Task: estimate the rVV10 result for C2H8IN in C2/m (at 3 GPa).
Answer: theoretical band gap 4.43 eV

Q: What does r2SCAN+rVV10 give for Li₂GeI₄ in I4/mmm?
A: The theoretical band gap is 0.99 eV.

Q: What does evGW0@r2SCAN give for Sr₃ZrTi₂O₉ in P3̄m1?
A: The theoretical band gap is 4.30 eV.

Task: estimate the HSE06+D3(BJ) result for C₈H₈O₂Te₂ in P1̄ (at 3 GPa).
Answer: theoretical band gap 0.00 eV

Task: estimate the DFT (PBEsol) result for FeRh3 in P63/mmc (remark: not the ground state).
Answer: theoretical band gap 0.00 eV

Task: estimate the r2SCAN meta-GGA result for Cr₃Pd₄ in I4/mmm.
Answer: theoretical band gap 0.00 eV

Task: estimate the DFT (PBEsol) result for Rb4HfSe4 in I-42m (+2.25% biaxial strain in the (001) plane).
Answer: theoretical band gap 2.10 eV

Task: estimate the DFT (PBEsol) result for α-PbO2-type magnesium dihydride (ε_[010] = -1.6%, uniaxial).
Answer: theoretical band gap 3.32 eV